Calculated properties

tetragonal MgCdSi2P4 [I-4, no. 82], substitutional Rh impurity at the Si site | r2SCAN, against HSE06's band edges | EC − ED 1.08 eV | defect acceptor level above the valence band edge 1.51 eV | deepest defect transition level, from the nearer of the VBM and CBM 1.04 eV | defect-related photoluminescence (PL) peak energy 0.85 eV
ThCr2Si2-type SrPd2Sb2, (116) surface plane | r2SCAN+rVV10 | surface energy γ 0.81 J m⁻²
Cr2AlC MAX phase [P6_3/mmc, no. 194], (10-10) surface plane | DFT (r2SCAN) (remark: on (10−10), O nearest to Al, H to Cr) | activation barrier Ea for H2O(ads) dissociation calculated with the r2SCAN functional 0.74 eV | kinetic barrier to dissociative adsorption of H2O gas with the r2SCAN meta-GGA 0.10 eV | H2O dissociation TS energy (r2SCAN) 0.098 eV
orthorhombic Zr5Al [Cmmm, no. 65] | DFT (r2SCAN) | compression modulus 98 GPa
orthorhombic Ti3Sn2O10 [Cmm2, no. 35] | DFT (r2SCAN) | ΔEf -2.72 eV atom⁻¹
orthorhombic ZrPdSi [Pnma, no. 62], (210) surface plane | DFT (r2SCAN) | work function φ 4.27 eV
monoclinic FeTaSe3 [P2_1/m, no. 11] | r2SCAN+rVV10 | volume 21.9 Å³ per atom
monoclinic Pd5B2 [C2/c, no. 15], (100) surface plane | DFT (r2SCAN) (remark: on (100), O next to B, H to Pd) | activation barrier Ea for H2O(ads) dissociation calculated with the r2SCAN functional 0.67 eV | kinetic barrier to dissociative adsorption of H2O gas with the r2SCAN meta-GGA 0.11 eV | EFS(H2O dissociation, adjacent fragments, r²SCAN) -1.13 eV | H2O dissociation TS energy (r2SCAN) 0.11 eV
orthorhombic Ge5Te4S [Imm2, no. 44] | HSE06 with spin-orbit coupling where it matters, at 300 K | HSE06 hole DOS mass 0.28 m₀
Mg3IrO6 [R-3], (11-20) surface | DFT (r2SCAN) | surface energy γ 1.24 J m⁻²
monoclinic CdNi7Ge12O32 [Cm, no. 8] | r2SCAN+U (remark: the magnetic order is undecided) | net spin moment 0.04 μ_B/atom
hexagonal Hf2ZnN [P6_3/mmc, no. 194] | DFT (r2SCAN) | G 95 GPa | E 236 GPa